Computed values

Pt (111), bare, (1-ethyl-1,4-cyclohexadiene)(ethylbenzene)ruthenium adsorbed, in-plane cell area 1.07 nm²; r2SCAN+rVV10 (remark: crowded by its periodic images; its electronic state is in doubt; the adsorbed molecule has a nearly broken bond); d(Ru_ads–Pt_surf), shortest: 2.60 angstrom; d(C_ads–Pt_surf), shortest: 2.11 angstrom; max. Δd/d_0 of the molecule's Ru-C bonds on adsorption: 84 %; sum of the Bader net atomic charges over the adsorbed molecule: 0.45 e